{"compound": "Mo", "space_group": "Im-3m, No. 229", "system": "cleavage fracture on a (100) plane decorated with Ta_Mo substitutional defects, 1 Ta per 4 primitive in-plane unit cells (planar density 2.52 × 10¹⁴ cm⁻²), electrically neutral cell, fracture plane between layers initially 1.58 Å apart", "method": "DFT-r2SCAN", "remark": "not checked against measurements; may be of another magnetic state; r2SCAN probably overstates the clean faces' magnetism", "change in the work of rigid separation from the pure host value, per tantalum atom [eV]": 0.15, "theoretical cohesive strength for rigid-block separation [GPa]": 43.4, "relative change in peak traction with respect to the pure crystal [%]": 1.3}